Calculated properties

Within rev-vdW-DF2//r2SCAN+rVV10, the etch step Cl2(g) → Cl (on the site's neighbour Ge) + Cl (on the site's own Si), with the surface's Si-Ge parted (the first reaction of Cl2 near the Si-Si back bond of (*Ge)(*GeH)(*Si)SiH) on hydrogen-passivated Si₀.₅Ge₀.₅(100)-2×1 surface with a single H bonded to every dimer atom (at a site with one Si that starts bonded to H at 1.49, Si at 2.36, Ge at 2.40 and Ge at 2.45 Å, 1.22 nm² cell) (remark: not checked against measurements; one random arrangement of the alloy) is found to have an energy of adsorption before reaction (negative = favourable) of -0.30 eV and a relative energy of the product (separated reactants = 0) of -3.05 eV. Within PBEsol on HSE06 geometries, Hf on La's site next to Zr on La's site in hexagonal La2O3 (P-3m1) (charge +1, spin 1/2, about Cs symmetry, nucleus: Zr with 5 O at 2.05 to 2.16 Å, part of the defect and with the most spin) (remark: this charge is never the stable one; the sign means little, as η is near 1) is found to have a C_Q(⁹¹Zr) of 45.7 MHz. An In atom (bonded to 5 O at 2.11 to 2.17 Å) in amorphous ternary oxide containing indium and zinc in a mole ratio of 5 to 1 (defect-free, melt-quenched sample 7) was studied in HSE06 on r2SCAN geometries (remark: such values missed their lab check, which had only other elements; a learned potential made the glass), where its ¹¹⁵In nuclear quadrupole coupling constant (C_Q) equals 199 MHz. An O atom (in C4H10AlO; bonded to C and Al; accepting an H bond from O) of the adsorbed product of the step O-H* + AlMe2(OiPr) → O-AlMe(OiPr)* + CH4 on hydroxyl-covered (0001) face of alpha-Al₂O₃ bearing 15.3 bridged OH groups per square nanometre (adsorption density 0.73 nm⁻²) was studied in PBEsol ΔSCF on r2SCAN+rVV10 geometries (remark: its lab check passed, but had no case like this; the product may have lower forms), where its O 1s BE shift from the substrate signal equals 0.46 eV. Sn on Ga's site next to interstitial H in wurtzite GaN (P63mc) (in its lowest form at each charge) was studied in HSE06 (remark: the pair may not be bound; not checked against measurements), where its (0/2+) level relative to the valence band maximum equals 2.11 eV, its pressure derivative of the (+2/0) level position above the valence-band maximum equals -6 meV/GPa and its d[E_C − ε(+2/0)]/dP equals 44 meV/GPa. CH₃CH₂OH/Ru(0001) precovered with dmbd at a density of 1.3 nm⁻² (1.59 nm² cell, dmbd: 2,3-dimethylbutadiene) was studied in RPBE//rev-vdW-DF2 (remark: the same calculation in rev-vdW-DF2 missed its lab check on clean surfaces; the clean surface's cell may differ in width), where its adsorption energy penalty vs. the clean surface (positive = weaker binding) equals 0.14 eV. Within binary-encounter-Bethe (BEB) theory on G0W0 levels//ωB97X-D3(BJ), gaseous Mo(cod) (name: (1,5-cyclooctadiene)molybdenum) (remark: not checked against measurements) is found to have a total ionization cross section at an incident electron energy of 50 eV of 31.0 Å², a total ionization cross section at an incident electron energy of 70 eV of 31.7 Å², a total ionization cross section at an incident electron energy of 100 eV of 30.2 Å², a total ionization cross section at an incident electron energy of 200 eV of 23.3 Å², a total ionization cross section at an incident electron energy of 500 eV of 13.4 Å² and a total ionization cross section at an incident electron energy of 1000 eV of 8.05 Å². Within r2SCAN on HSE06 geometries, Sn on Ga's site next to interstitial O in β-Ga2O3 (C2/m) (charge 0, spin 1/2, on the Ga site with 6 O at a mean 2.00 Å, about C1 symmetry, nucleus: Sn with 7 O at 2.04 to 2.20 Å, part of the defect, 2.2 Å from the atom with the most spin) (remark: this charge is never the stable one) is found to have a spin-up minus spin-down electron count in the atom's Voronoi cell of -0.008 electrons.